## Ga2AsSb (Pmm2)
r²SCAN results
formation energy: -0.3 eV/atom